Computed values

orthorhombic Y2NiZn intermetallic (Amm2) was studied in r²SCAN, where its ε′(633 nm) equals -5.1 and its ε_2 at 633 nm equals 15. NiRhCu4 (P4/mmm) was studied in r²SCAN, where its ε′(633 nm) equals -11 and its ε_2 at 633 nm equals 19. cubic scandium iron phosphide (ScFe4P12) (Im-3) was studied in r²SCAN, where its ε′(633 nm) equals 16 and its ε_2 at 633 nm equals 13. La2CuAg2 (Amm2) was studied in r²SCAN, where its ε′(633 nm) equals -8.8 and its ε_2 at 633 nm equals 9.4. HT-TbTiGe was studied in r²SCAN, where its ε′(633 nm) equals 6.9 and its ε_2 at 633 nm equals 19. Within r²SCAN, tetragonal La2Zn5Al3 intermetallic (P-4m2) is found to have an ε′(633 nm) of -0.78 and an ε_2 at 633 nm of 25. Within r²SCAN, orthorhombic HfNiRuZn intermetallic (Pmmm) is found to have an ε′(633 nm) of 4.5 and an ε_2 at 633 nm of 31. Within r²SCAN, tetragonal CaIr3Ga4 intermetallic (P4/mmm) is found to have an ε′(633 nm) of -4.7 and an ε_2 at 633 nm of 18.